First-principles data

Compound; Symmetry; Case; Theory; Remark; Result
orthorhombic ordered Sc0.75In0.25N; Pmmm; -2.4% biaxial strain in the (010) plane; r2SCAN; -; "E(ε) − E(0) 19.43 meV per atom; average in-plane stress (σ_xx + σ_yy)/2 (tensile > 0) -11.39 GPa"
Sc4As3Te; Cmmm; -; PBEsol; without LO-TO splitting; highest Γ-point phonon frequency 279 cm⁻¹
hexagonal ordered Mg0.5Cd1.5Pd; P6/mmm; -; HSEsol; -; "electronic DOS in a window of about ±0.2 eV centered on the Fermi energy 0.375 states/eV per atom; polycrystalline shear modulus in the Voigt-Reuss-Hill approximation 28.28 GPa; Hill Young's modulus E_H 76.67 GPa; second-order elastic constant C11 104.5 GPa; second-order elastic constant C12 69.41 GPa; second-order elastic constant C13 71.75 GPa"
tetragonal ordered Ga0.8Al0.2Sb; I-4; -; LDA; -; lowest optical-branch frequency at the BZ center (negative for an imaginary mode) 68.66 cm⁻¹